DFT (PBEsol) gives LiZn₃ [#194] a heat of formation of -0.15 eV per atom.
HSE06@PBE gives LiN₃ [#166] a calculated E_g (direct) of 5.477 eV.
GFN1-xTB (tight binding) predicts that rutile RuO₂ (uniaxially strained by -0.5% along [110]) has an E_strained − E_unstrained of 0.072 meV/atom and a uniaxial stress (tension positive) of -1.098 GPa.
PBEsol+SOC gives Nb₂MoCN₂ [#187] (remark: doubtful: it includes the strain energy of another functional's geometry) a heat of formation of -0.80 eV per atom.